Within r2SCAN meta-GGA, the (41-51) twin boundary in WC-type TaN (remark: not checked against measurements; a lower structure may exist) is found to have a W_sep referenced to bulk-cut surfaces after relaxation of 3.31 J m⁻².